## wurtzite AlN, substitutional Ti impurity at the Al site complexed with a substitutional Li impurity at the Al site, charge +1, spin 1, about C1 symmetry, nucleus: N with 3 Al at 1.89 to 1.92 Å and 1 Li at 2.16 Å, with the most spin
r2SCAN on HSE06 geometries results
remark: the ground state is unsure
¹⁴N NQCC: 5.17 MHz
spin density integrated over the atom's Voronoi cell: 0.697 electrons